First-principles data

Q: What does PBEsol ΔSCF on r2SCAN+rVV10 geometries give for a Cl atom (bonded to Si, and to Hf of the surface; Cl-Si 2.30 Å, Cl-surface Hf 2.69 Å) of intact adsorbed SiMeCl3 on monoclinic HfO2(-111) hydroxylated to 2.3 bridged and 2.3 terminal OH groups/nm² (0.76 nm⁻² coverage) (remark: not checked against measurements; at best metastable, as a reacted form is lower)?
A: The core-level Cl 2p3/2 binding-energy shift (relative to Cl bonded to Si in gaseous SiMeCl3) is -2.23 eV.